Calculated properties

- SnSSe [Pmc21]: LDA volume 23.0 Å3/atom
- Cd$_2$OS [Pmmn]: PBEsol volume 17.2 Å3/atom
- In$_4$AlAs$_4$Bi [Cm]: r2SCAN volume 29.2 Å3/atom
- CaMg$_2$CdTe$_3$Se [Immm]: r2SCANh volume 27.0 Å3/atom
- In$_3$Al$_2$P$_5$ [Cm]: PBEsol volume 23.3 Å3/atom
- BaPbTaNbO$_6$ [I4/mmm]: PBEsol volume 13.4 Å3/atom
- SrS$_3$ [Aea2]: HSE06 volume 25.4 Å3/atom
- Ca3MgS2O2 [Cmmm]: MACE-MPA-0 (machine-learned potential) volume 18.2 Å3/atom
- orthorhombic Fe$_3$B: r2SCAN volume 9.9 Å3/atom
- YHf4Ru5 [P4/mmm]: PET-OMAD-S (machine-learned potential) volume 16.9 Å3/atom
- CsNaGeF$_6$ [C2]: PBEsol volume 18.9 Å3/atom
- K$_2$TaBr$_4$I$_2$ [I4/mmm]: PBEsol volume 33.5 Å3/atom
- Fe$_5$Sb$_4$ [I4/m]: PBEsol volume 17.1 Å3/atom
- FePd$_6$Zn$_5$ [C2/m]: PET-OMat-S (machine-learned potential) volume 14.4 Å3/atom
- RuPt7Al8 [Pm-3m]: PET-OMat-S (machine-learned potential) volume 14.5 Å3/atom
- Sr$_2$PtZn [P2$_1$/m]: r2SCAN volume 28.6 Å3/atom
- CsPbTlBr$_6$ [P312]: SevenNet-0 (machine-learned potential) volume 45.5 Å3/atom
- Ag8Cu [C2/m]: EAM (force field) volume 16.5 Å3/atom
- Hf$_4$Pt$_2$NiPdGe$_4$ [Cm]: HSE06 volume 18.3 Å3/atom
- PbSbO$_2$I [Cmcm]: r2SCAN+rVV10 volume 21.6 Å3/atom
- V$_3$Cr$_3$Ge$_2$ [R32]: r2SCAN volume 12.4 Å3/atom
- RbNa$_2$ReO$_4$ [I$\bar{4}$]: revPBE0 volume 17.6 Å3/atom
- GaAl$_3$SbPAs$_2$ [Amm2]: PBEsol+D3 volume 23.4 Å3/atom
- Au$_2$Cu$_4$MgZn [C222]: PET-MAD-S 1.6 (machine-learned potential) volume 14.0 Å3/atom
- WPtAu [P4/nmm]: PBEsol volume 15.9 Å3/atom
- FePdNi [P-6m2]: PBEsol volume 12.3 Å3/atom
- K2InTiCl6 [R-3]: r2SCAN volume 29.6 Å3/atom
- KNaCu2S2 [Imm2]: r2SCAN volume 19.8 Å3/atom
- Nb$_3$C$_2$ [P4/mbm]: LAK volume 12.5 Å3/atom
- TiZr3Pd2 [P4mm]: PBEsol volume 18.5 Å3/atom
- NaLaTiO4 [P4/nmm]: HSE06 volume 13.2 Å3/atom
- Hg3Mg2S4Se [Imm2]: PBEsol volume 20.0 Å3/atom